{"formula": "KInTe2", "sg": "I4/mcm, No. 140", "xc": "r2SCAN+rVV10", "theoretical least direct gap [eV]": 1.53}
{"formula": "Ta2W2O11", "sg": "R-3m, No. 166", "xc": "r2SCAN+rVV10", "volume [Å³/atom]": 15.3}
{"formula": "Y7V8AsO32", "sg": "I-4, No. 82", "xc": "r²SCAN", "volume [Å³/atom]": 11.7}
{"formula": "CsTe4", "sg": "P2_1/c, No. 14", "xc": "HSE06", "theoretical band gap [eV]": 0.90}
{"formula": "Dy4S3Br", "sg": "P63/mmc", "xc": "r²SCAN", "energy of formation [eV/atom]": -1.98}
{"formula": "Ag2GeTe2Se", "sg": "Cmc2_1, No. 36", "case": "(100) facet", "xc": "r2SCAN+rVV10", "semilocal electron affinity [eV]": 4.60, "semilocal ionisation energy [eV]": 4.90}
{"formula": "Hf2Zr2O", "sg": "P4/mmm, No. 123", "case": "H_i center", "xc": "r²SCAN", "binding energy of one added H atom [eV]": 0.63, "volume that one added H atom takes up [Å³]": 0.9, "change of the cell's net moment with one H atom added [μB]": 0.00}
{"formula": "Sr4ZrO6", "sg": "R-3c, No. 167", "case": "(10-11) facet", "xc": "r²SCAN", "surface energy [J/m2]": 1.00}
{"formula": "AgMg15Hf8O32", "sg": "Cm, No. 8", "xc": "r²SCAN", "energy of formation [eV/atom]": -3.12}
{"formula": "TiMn15Ni16", "sg": "Fm-3m, No. 225", "xc": "r²SCAN", "density [g/cm³]": 7.51, "energy above competing phases [meV/atom]": 10, "cohesive energy [eV/atom]": 4.28, "states at Fermi level [per eV per atom]": 0.59}
{"formula": "hexagonal Ta2N", "sg": "P-31m, No. 162", "xc": "r²SCAN", "volume [Å³/atom]": 13.3}
{"formula": "Ca3YTe4", "sg": "Cmmm", "xc": "RPBE", "adsorption energy of H by RPBE [eV]": -0.09, "adsorption energy of Cl by RPBE [eV]": -2.27, "adsorption energy of H less that of Cl by RPBE [eV]": 2.18}
{"formula": "Zr9Co7In14", "sg": "Fm-3m, No. 225", "xc": "r2SCAN+rVV10", "net moment [μB/atom]": 0.09}
{"formula": "Ti6PtSb", "sg": "Pm-3", "case": "(201) surface", "xc": "r²SCAN", "surface energy [J/m2]": 1.96}
{"formula": "Zn2Mo3O8", "sg": "P6_3mc, No. 186", "xc": "r2SCAN+U+rVV10", "density [g/cm³]": 6.40, "energy above competing phases [meV/atom]": 87}
{"formula": "NbS2ICl", "sg": "P-1, No. 2", "case": "(10-1) facet", "xc": "r2SCAN+rVV10", "surface energy [J/m2]": 0.26}
{"formula": "CdSc2O4", "sg": "Fd-3m, No. 227", "xc": "r²SCAN", "density [g/cm³]": 4.86, "energy above competing phases [meV/atom]": 2, "cohesive energy [eV/atom]": 6.04}
{"formula": "smithsonite (ZnCO3)", "sg": "R-3c, No. 167", "xc": "r²SCAN", "density [g/cm³]": 4.46, "energy above competing phases [meV/atom]": -100, "cohesive energy [eV/atom]": 5.10, "experiment": "density 4.35 g/cm³ (smithsonite)"}
{"formula": "Hg3BeTe4", "sg": "P-43m, No. 215", "xc": "r2SCANh", "theoretical least direct gap [eV]": 0.94, "density [g/cm³]": 7.39, "energy above competing phases [meV/atom]": 31}
{"formula": "Y3SbO6", "sg": "R-3, No. 148", "xc": "r²SCAN", "bulk modulus [GPa]": 143}
{"formula": "CdAl4As4S", "sg": "Cm, No. 8", "xc": "r2SCAN+rVV10", "density [g/cm³]": 3.98, "energy above competing phases [meV/atom]": -8, "cohesive energy [eV/atom]": 3.82}
{"formula": "VZn2", "sg": "I4/mmm", "case": "(109) surface", "xc": "r²SCAN", "work function [eV]": 4.35}
{"formula": "GeNbTe6", "sg": "Pm", "xc": "r2SCAN+rVV10", "bulk modulus [GPa]": 32}
{"formula": "CuAlSiTe4", "sg": "I-4, No. 82", "case": "(101) facet", "xc": "r2SCAN+rVV10", "surface energy [J/m2]": 0.56}